Formula	Symmetry	Case	Functional	Remark	Result	experiment
CoPtF6	R-3, no. 148	(10-10) in-plane biaxial strain of +1.6%, no out-of-plane cell relaxation	hybrid DFT (HSE06)	-	lowest zone-centre optic mode frequency (negative when imaginary) 112.6 1/cm	-
K2CdSnS4	I-42m, no. 121	(110) in-plane biaxial strain of +1.5%, no out-of-plane cell relaxation	DFT (r2SCAN)	-	lowest zone-centre optic mode frequency (negative when imaginary) 63.22 1/cm; average ε_∞ 4.410; polarization-averaged long-wavelength refractive index 2.100	-
Al2GeS	I-42d	-	DFT (PBEsol)	-	lowest zone-centre optic mode frequency (negative when imaginary) 87.60 1/cm	-
Hg2Zn2Se3Te	Cm, no. 8	(001) in-plane biaxial strain of -2.4%	PET-MAD-S 1.6 (machine-learned potential)	-	lowest zone-centre optic mode frequency (negative when imaginary) 18.40 1/cm	-
AgZn2Ga	R3m, no. 160	under +2.25% shear between [1-100] and [11-20]	PET-MAD-S 1.6 (machine-learned potential)	-	lowest zone-centre optic mode frequency (negative when imaginary) 53.56 1/cm	-
ScTiCu4GeAl	P4/mmm, no. 123	-	PET-OMAD-S (machine-learned potential)	-	lowest zone-centre optic mode frequency (negative when imaginary) 63.27 1/cm	-
ZrVGe	P4/nmm	-	PET-OMAD-S (machine-learned potential)	-	lowest zone-centre optic mode frequency (negative when imaginary) 119.2 1/cm	-
CaMg3Se4	Cm, no. 8	-	DFT (r2SCAN)	-	lowest zone-centre optic mode frequency (negative when imaginary) 43.93 1/cm; average ε_∞ 4.140; polarization-averaged long-wavelength refractive index 2.035	-
gamma-Ni2SiO4	-	(110) in-plane biaxial strain of +1.6%	DFT (r2SCAN)	-	lowest zone-centre optic mode frequency (negative when imaginary) 158.4 1/cm	-
In3Al2As3Sb2	R3m, no. 160	-	DFT (r2SCAN)	-	lowest zone-centre optic mode frequency (negative when imaginary) 29.98 1/cm	-
InGeCrF6	P3, no. 143	+1.5% [11-20] uniaxial strain, lateral dimensions fixed	rVV10	-	lowest zone-centre optic mode frequency (negative when imaginary) 49.16 1/cm	-
SbSAt	P21/m, no. 11	-	DFT (LDA)	-	lowest zone-centre optic mode frequency (negative when imaginary) 42.68 1/cm	-
In5NSb4	I-4	-	optPBE-vdW	-	lowest zone-centre optic mode frequency (negative when imaginary) 40.11 1/cm	-
Mg2Hg4Se5S	Cm, no. 8	(100) in-plane biaxial strain of -0.75%	DFT (PBEsol)	-	lowest zone-centre optic mode frequency (negative when imaginary) 22.36 1/cm	-
N2S3O	Cc	-	HSE06+D3(BJ)	-	lowest zone-centre optic mode frequency (negative when imaginary) 61.19 1/cm	-
SbS	P-3m1, no. 164	under +0.75% shear between [11-20] and [0001]	PET-OMat-S+D3(BJ) (machine-learned potential)	-	lowest zone-centre optic mode frequency (negative when imaginary) 18.82 1/cm	-
Y2SiS	I41/amd, no. 141	-	MACE-MPA-0 (machine-learned potential)	-	lowest zone-centre optic mode frequency (negative when imaginary) 91.61 1/cm	-
Cd3Hg2Te5	R3m, no. 160	-	PET-MAD-S 1.6+D3(BJ) (machine-learned potential)	-	lowest zone-centre optic mode frequency (negative when imaginary) 12.73 1/cm; κ_l,avg (300 K) 1.217 W/mK; lattice thermal conductivity κ_⊥ (normal to c) at 300 K 1.306 W/mK; average lattice thermal conductivity of the isotopically pure crystal at 300 K 1.224 W/mK	-
PtAgC4N4	Cmcm, no. 63	in the NiAgC4N4 lattice	rVV10	-	lowest zone-centre optic mode frequency (negative when imaginary) -128.2 1/cm	-
SrAu2Ga	R-3m, no. 166	-	DFT (PBEsol)	-	lowest zone-centre optic mode frequency (negative when imaginary) 60.48 1/cm; 300 K lattice-scattering resistivity in the basal plane 14.05 μΩ cm; 300 K lattice-scattering resistivity along c 83.09 μΩ cm; electron-phonon coupling strength λ 0.705; electron mean free path at 300 K 6.250 nm	-
ferroelectric LiNbO3	-	P = 3 GPa	DFT (PBEsol)	-	lowest zone-centre optic mode frequency (negative when imaginary) 155.5 1/cm; κ_l,avg (300 K) 5.208 W/mK; lattice thermal conductivity κ_⊥ (normal to c) at 300 K 4.744 W/mK; κ_ph ∥ c at 300 K 6.136 W/mK; average lattice thermal conductivity of the isotopically pure crystal at 300 K 5.220 W/mK	LiNbO3 (R3c) at ambient pressure: thermal conductivity = 0.042 W/(cm K) (300 K), thermal conductivity = 4.5 W/(m K) (single crystal, in the basal plane, 300 K), thermal conductivity = 4.4 W/(m K) (single crystal, along c, 300 K)
epsilon-InSe	P-6m2	+0.8% uniaxial strain along [0001]	r²SCAN+D3(BJ)	-	lowest zone-centre optic mode frequency (negative when imaginary) 16.39 1/cm	-
Ge3Si2C	P3m1, no. 156	(10-10) in-plane biaxial strain of +1%	GFN1-xTB (tight binding)	-	lowest zone-centre optic mode frequency (negative when imaginary) 57.56 1/cm	-
CaAu2Se2	P-3m1, no. 164	in the CaAg2Se2 lattice	DFT (PBEsol)	-	lowest zone-centre optic mode frequency (negative when imaginary) -52.61 1/cm	-
TaPd2Al	P4/mmm, no. 123	(001) in-plane biaxial strain of +2%, no out-of-plane cell relaxation	PET-OMat-S (machine-learned potential)	-	lowest zone-centre optic mode frequency (negative when imaginary) 95.10 1/cm	-
LaNbO4	F-43m, no. 216	-	hybrid DFT (HSE06)	-	lowest zone-centre optic mode frequency (negative when imaginary) 50.96 1/cm	-
InAuSn	I4/mmm	-	DFT (LDA)	-	lowest zone-centre optic mode frequency (negative when imaginary) 28.77 1/cm	-
RhIn2	I4/mcm, no. 140	-	PET-MAD-S 1.6 (machine-learned potential)	doubtful	lowest zone-centre optic mode frequency (negative when imaginary) 63.58 1/cm	-
L21 MnPd2In	-	-	hybrid DFT (HSE06)	-	lowest zone-centre optic mode frequency (negative when imaginary) 111.1 1/cm	-
Sc7InO12	Pm, no. 6	-	DFT (PBEsol)	-	lowest zone-centre optic mode frequency (negative when imaginary) 13.97 1/cm; average ε_∞ 5.631; polarization-averaged long-wavelength refractive index 2.373	-
BeZn4S4Te	R3m, no. 160	-	DFT (PBEsol)	-	lowest zone-centre optic mode frequency (negative when imaginary) 36.24 1/cm	-
Mg2TiCd	P4/mmm	-	hybrid DFT (HSE06)	not the ground state	lowest zone-centre optic mode frequency (negative when imaginary) 132.7 1/cm	-